Mn$_{2}$Ca$_{3}$O$_{7}$ in #63, -3.6% (001) biaxial strain / PBEsol (remark: doubtful: the gap is so narrow that the bands may be inverted) / effective mass of electrons: 0.80 m_0
ordered Ge$_{0.3}$Si$_{0.7}$ in #8, [100] axis strained by +2.4%, remaining dimensions unchanged / GFN1-xTB (tight binding) / effective mass of electrons: 0.33 m_0
ordered MgS$_{0.875}$Se$_{0.125}$ in #156, +1% strain applied along the [0001] axis / PBEsol+D3(BJ) / effective mass of electrons: 0.24 m_0
ordered Sr$_{0.5}$Ca$_{0.5}$TiO$_{3}$ in #65 / r2SCAN / effective mass of electrons: 0.61 m_0
Ge$_{2}$SbScS$_{5}$ in #156 / PBE (remark: doubtful) / effective mass of electrons: 0.76 m_0
Cd3SSeTe in Imm2, #44, on the lattice of Hg3SSeTe / TPSS / effective mass of electrons: 0.08 m_0
GaCuMg$_{4}$O$_{6}$ in #10 / PBE / effective mass of electrons: 0.64 m_0
CdZnSSe in P3m1, -0.75% biaxial strain in the (0001) plane / TASK / effective mass of electrons: 0.20 m_0
Ti$_{2}$LaNaO$_{6}$ in #38, under +3.6% shear between [010] and [001] / PBE / effective mass of electrons: 0.83 m_0
ZrSiO$_{4}$ in #5 / PBE / effective mass of electrons: 0.68 m_0
InGaYN$_{3}$ in #156, with the lattice vectors of YScInN$_{3}$ / PBEsol / effective mass of electrons: 0.12 m_0
AlInScN$_{3}$ in #44, [001] axis strained by +2.4%, remaining dimensions unchanged / AM05 / effective mass of electrons: 0.51 m_0
ZrSn3S8, sheet / LDA / effective mass of electrons: 0.36 m_0
Ta$_{2}$SrBa$_{3}$O$_{9}$ in #164, -4.5% biaxial (0001) strain at constant perpendicular cell length / LDA / effective mass of electrons: 0.59 m_0
chalcopyrite AgGaS2 in I-42d, -1% biaxial strain in the (001) plane / PBE / effective mass of electrons: 0.14 m_0
GaTe, two-dimensional crystal, biaxial in-plane strain ε = -1% / LDA / effective mass of electrons: 0.27 m_0